Computed values

Crystal, Space group, Case, Theory, Remark, Result
rhombohedral ZrWTi2C4, #166, +1.5% equibiaxial strain in (0001), PBEsol, -, electronic DOS in a window of about ±0.2 eV centered on the Fermi energy 0.305 states/eV per atom; strain energy per atom 8.223 meV/atom; direction-averaged in-plane stress σ_ip (positive for tension) 8.180 GPa
cubic Ta, #229, -, AM05, -, electronic DOS in a window of about ±0.2 eV centered on the Fermi energy 1.295 states/eV per atom; Fermi-surface average of v_F 6.158 10⁵ m/s
TaWC2, P4/mmm, +2.4% biaxial strain in the (001) plane, PBE, -, electronic DOS in a window of about ±0.2 eV centered on the Fermi energy 0.409 states/eV per atom; Fermi-surface average of v_F 8.314 10⁵ m/s; direction-averaged in-plane stress σ_ip (positive for tension) 18.09 GPa
SrCaRu2O6, I-42m, -, PBEsol, -, electronic DOS in a window of about ±0.2 eV centered on the Fermi energy 0.584 states/eV per atom; DOS spin polarization near E_F -25.69 %; largest on-site spin moment 1.144 μB
tetragonal AlSb, #123, -, RPBE, -, electronic DOS in a window of about ±0.2 eV centered on the Fermi energy 0.551 states/eV per atom; Fermi-surface average of v_F 12.49 10⁵ m/s
PdTe2, P-3m1, -, PBE, -, electronic DOS in a window of about ±0.2 eV centered on the Fermi energy 0.487 states/eV per atom; Fermi-surface average of v_F 6.382 10⁵ m/s
rhombohedral Nb3Mo3Al2, #155, -1% equibiaxial strain in (0001), PBEsol, -, electronic DOS in a window of about ±0.2 eV centered on the Fermi energy 0.947 states/eV per atom; strain energy per atom 3.505 meV/atom; direction-averaged in-plane stress σ_ip (positive for tension) -3.268 GPa
rhombohedral CrMoCSi, #160, -, PBEsol, -, electronic DOS in a window of about ±0.2 eV centered on the Fermi energy 0.827 states/eV per atom; Fermi-surface average of v_F 3.102 10⁵ m/s
monoclinic HfTaSe4, #12, -, PBE+D3(BJ), -, electronic DOS in a window of about ±0.2 eV centered on the Fermi energy 0.348 states/eV per atom
hexagonal AuCuV2Se4, #187, -, PBE, -, electronic DOS in a window of about ±0.2 eV centered on the Fermi energy 0.518 states/eV per atom
MnCuAsBr, P3m1, at 4 GPa, PW91, -, electronic DOS in a window of about ±0.2 eV centered on the Fermi energy 0.489 states/eV per atom; Fermi-surface average of v_F 3.195 10⁵ m/s; DOS spin polarization near E_F 1.66 %; largest on-site spin moment 3.516 μB
orthorhombic Ti2NbGe6, #21, -, TPSS, -, electronic DOS in a window of about ±0.2 eV centered on the Fermi energy 0.339 states/eV per atom
tetragonal ThCu2Sn2, #129, +2% equibiaxial strain in (001), r²SCAN, doubtful, electronic DOS in a window of about ±0.2 eV centered on the Fermi energy 0.317 states/eV per atom
face-centered cubic Nb, -, -, PBEsol, -, electronic DOS in a window of about ±0.2 eV centered on the Fermi energy 1.525 states/eV per atom; Fermi-surface average of v_F 5.014 10⁵ m/s; energy relative to bcc 345.1 meV/atom
IrPb, P6/mmm, -, r²SCAN, -, electronic DOS in a window of about ±0.2 eV centered on the Fermi energy 0.334 states/eV per atom
HfTiTaN3, P3m1, -, PBE, -, electronic DOS in a window of about ±0.2 eV centered on the Fermi energy 0.367 states/eV per atom